DFT results

* Al7BiCu16In8S16Se16 (#1): r²SCAN effective electron mass mn* in the direction of lowest mass 0.20 m_e, heaviest principal electron mass 0.22 m_e, vertical energy gap from the conduction band edge to the next band up 0.64 eV, closest approach in energy of the next band to the lowest conduction band in the vicinity of the CBM 0.55 eV, energy separation between the CBM and the opposite-spin conduction band edge 0.00 eV, mh* along the lightest direction 1.87 m_e